| formula | case | functional | remark | lower bound on the uptake rate on Ru(0001) relative to that on SiO2 at 250 °C, as log10 | lower bound on the uptake rate on Ru(0001) relative to that on SiO2 at 350 °C, as log10 | upper bound on log10 of the uptake-rate ratio, Ru(0001) to SiO2, at 250 °C | upper bound on log10 of the uptake-rate ratio, Ru(0001) to SiO2, at 350 °C |
|---|---|---|---|---|---|---|---|
| bare Ru(0001) versus amorphous SiO2 with 4.1 OH per nm² | initial uptake of tricarbonyl(trimethylenemethane)ruthenium with no inhibitor, precursor at 10 Pa | transition-state theory on rev-vdW-DF2//r2SCAN+rVV10 (no better than guessing on published processes) | this method missed its lab check on sticking probabilities; first steps on ideal surfaces, not a film's selectivity; one patch of a glass that a learned potential made; the limits are for a further step that takes 1 s or no time; the reference surface relaxed to a lower form; the slab has a lower form; this approach missed its lab check on selectivity; uptake on Ru(0001) may be too high | 7.9 | 7.5 | 10.3 | 11.6 |